Calculated properties

With ωB97X-D3(BJ), we obtain for gaseous WCl5(OiPr) (name: pentachloro(isopropoxo)tungsten) a widest angle at tungsten between W–Cl and W–O bonds of 172 °.